Calculated properties

crystal, symmetry, system, method, remark, result
Ti2WHf3, P4/mmm, -, PBEsol+SOC, -, "near-Fermi-level density of states (DOS, window half-width ≈ 0.2 eV) 1.882 states/eV per atom"
Pd7Cd, Fm-3m, -1.2% biaxial strain in the (110) plane, PBEsol, -, "near-Fermi-level density of states (DOS, window half-width ≈ 0.2 eV) 1.415 states/eV per atom; energy difference ΔE with respect to the unstrained lattice 3.445 meV/atom; avg. in-plane stress (+ = tension) -3.088 GPa"
VPd3, Pm-3m, -1% biaxial strain in the (001) plane, PBEsol, -, "near-Fermi-level density of states (DOS, window half-width ≈ 0.2 eV) 1.150 states/eV per atom; spin polarization around the Fermi energy 88.48 %; largest atomic spin magnetic moment 1.263 μ_B; energy difference ΔE with respect to the unstrained lattice 2.831 meV/atom; avg. in-plane stress (+ = tension) -2.961 GPa"
TaPt4Al5, P4/mmm, -, r2SCAN-L, -, "near-Fermi-level density of states (DOS, window half-width ≈ 0.2 eV) 0.403 states/eV per atom"
MgPtNiIn, F-43m, -, r2SCAN, -, "near-Fermi-level density of states (DOS, window half-width ≈ 0.2 eV) 0.501 states/eV per atom; average Fermi velocity 6.829 10⁵ m/s; single-crystal elastic constant C11 133.4 GPa; single-crystal elastic constant C12 138.8 GPa; single-crystal elastic constant C44 76.85 GPa"
CaEuFe4Si4, Cmmm, -2% biaxial strain in the (010) plane, HSE06, -, "near-Fermi-level density of states (DOS, window half-width ≈ 0.2 eV) 0.306 states/eV per atom; spin polarization around the Fermi energy 25.07 %; largest atomic spin magnetic moment 6.854 μ_B"
V3Re4Si, Pmmm, -, SOGGA, -, "near-Fermi-level density of states (DOS, window half-width ≈ 0.2 eV) 0.531 states/eV per atom"
PdCu8, I4/mmm, +1.2% uniaxial strain along [001], r2SCAN, "doubtful: the k-mesh, or the interpolation on it, may be too coarse", "near-Fermi-level density of states (DOS, window half-width ≈ 0.2 eV) 0.276 states/eV per atom"
SrO4, C2/c, -, OFR2, "doubtful: the average over energy may be far from the value at the Fermi level itself, and can even change the other way", "near-Fermi-level density of states (DOS, window half-width ≈ 0.2 eV) 1.067 states/eV per atom"
VCu3, Pmmn, -, BLYP+SOC, -, "near-Fermi-level density of states (DOS, window half-width ≈ 0.2 eV) 0.570 states/eV per atom"
TaSi3C4, Amm2, at 6 GPa, PBEsol, -, "near-Fermi-level density of states (DOS, window half-width ≈ 0.2 eV) 0.265 states/eV per atom"
Ta2Ni7, C2/m, -, BLYP, -, "near-Fermi-level density of states (DOS, window half-width ≈ 0.2 eV) 0.696 states/eV per atom"
B2 NiHf, Pm-3m, -, PBEsol, -, "near-Fermi-level density of states (DOS, window half-width ≈ 0.2 eV) 0.888 states/eV per atom; average Fermi velocity 4.884 10⁵ m/s; modulus of rigidity (Hill average) 42.20 GPa; E_Hill 116.7 GPa; single-crystal elastic constant C11 213.0 GPa; single-crystal elastic constant C12 142.8 GPa"
TiNiCu4Al2, Pmmm, "+2% biaxial strain in the (010) plane, other dimensions held", r2SCAN, -, "near-Fermi-level density of states (DOS, window half-width ≈ 0.2 eV) 0.568 states/eV per atom"
CoZn8, P-62m, -, LDA, -, "near-Fermi-level density of states (DOS, window half-width ≈ 0.2 eV) 0.412 states/eV per atom; spin polarization around the Fermi energy -38.74 %; largest atomic spin magnetic moment 0.355 μ_B"
Rh4CuZnGa2, P4/mmm, -, rMS-RPBEl, -, "near-Fermi-level density of states (DOS, window half-width ≈ 0.2 eV) 0.581 states/eV per atom"